First-principles data

r2SCAN run on diffusion of the pair of substitutional Cl and a vacancy on Cu sites along the (112)[1-10] symmetric tilt grain boundary in θ-CuAl2 (remark: not checked against measurements; the defect's lowest form includes an antisite, and might come apart) finished: segregation energy from the same defect in bulk CuAl2 (negative if bound) = -1.32 eV